Calculated properties

Task: estimate the PBEsol on r2SCAN geometries result for magnesium hopping between interstitial positions in Ta₂C [P-3m1] (remark: not checked against measurements).
Answer: migration energy in the (001) plane 3.21 eV, upper bound on the 3D migration barrier 4.58 eV and dissolution energy of Mg at the rate-limiting saddle point (reference: bulk magnesium) 10.14 eV

Task: estimate the r2SCAN result for diffusion of the pair of substitutional Cl and a vacancy on Si sites along the (011) twin boundary in C54 TiSi2 (with a the shortest axis and c the longest) (remark: not checked against measurements).
Answer: migration energy barrier in the [100] direction 2.54 eV, migration energy barrier in the [01-1] direction 2.22 eV, minimum migration barrier over directions, relative to the bulk value 1.06 eV and migration barrier in the easiest direction minus the bulk's, plus the segregation energy -0.04 eV

Task: estimate the optB86b-vdW on r2SCAN geometries result for vacancy-assisted platinum migration in NbN [P-6m2] (substitutional on the Nb site, paired with V_Nb) (remark: not checked against measurements; activation energies built on it missed their lab check).
Answer: migration energy in the (001) plane 3.12 eV, upper bound on the 3D migration barrier 3.71 eV and maximum saddle-point energy of the dopant-moving jumps, with the lowest dopant–vacancy pair as zero 2.72 eV

Q: What does r2SCAN give for magnesium hopping between interstitial positions in Ta₂AlC [P6₃/mmc] (remark: not checked against measurements)?
A: The migration energy in the (001) plane is 0.50 eV, the upper bound on the 3D migration barrier is 8.68 eV and the dissolution energy of Mg at the rate-limiting saddle point (reference: bulk magnesium) is 3.49 eV.

Task: estimate the RPBE result for diffusion of the pair of substitutional Cl and a vacancy on Si sites in bulk C11b MoSi2 (remark: not checked against measurements).
Answer: energy barrier for migration 1.37 eV

Q: What does PBEsol give for diffusion of the pair of substitutional Cl and a vacancy on N sites along the Σ7 (21-30) twin boundary in WC-type TaN (remark: not checked against measurements)?
A: The migration energy barrier in the [0001] direction is 3.71 eV and the migration energy barrier in the [4-510] direction is 6.09 eV.

Task: estimate the optB86b-vdW on r2SCAN geometries result for vacancy-assisted chromium migration in V₂N [P-31m] (on the V sublattice, in a pair with one V vacancy) (remark: not checked against measurements; activation energies built on it missed their lab check).
Answer: migration energy in the (001) plane 2.64 eV, upper bound on the 3D migration barrier 2.83 eV and maximum saddle-point energy of the dopant-moving jumps, with the lowest dopant–vacancy pair as zero 2.64 eV

Task: estimate the RPBE result for diffusion of the pair of substitutional Cu and a vacancy on Al sites along the Σ3 (112)[1-10] symmetric tilt grain boundary in L12 Al3Sc (remark: not checked against measurements).
Answer: migration energy barrier in the [1-10] direction 0.91 eV, migration energy barrier in the [11-1] direction 1.09 eV, minimum migration barrier over directions, relative to the bulk value -0.09 eV and migration barrier in the easiest direction minus the bulk's, plus the segregation energy -0.32 eV